DFT results

Within GGA-PBEsol, ordered CaBiO2I0.75Br0.25 (space group Cm, no. 8) is found to have an average distance between I and its 22 nearest neighbours of 3.796 Å and an average distance between Br and its 22 nearest neighbours of 3.795 Å.